First-principles data

We ran r2SCAN on r2SCAN+rVV10 geometries on a surface W atom (bonded to H and 10 W, and to C of the adsorbate; level with the adsorbate-free surface's top heavy atom; one of 2 alike) beside the adsorbed product of the step NMe2* → NMe* + CH3* (earlier: NMe2 is adsorbed alone) on bare (110)-oriented tungsten surface (surface coverage 0.88 nm⁻²) (remark: the product may have lower forms) and found that its Bader charge on W in the ground state is 0.11 e and its atoms-in-molecules (AIM) charge on W with the core vacancy present and its charge counted is -0.46 e.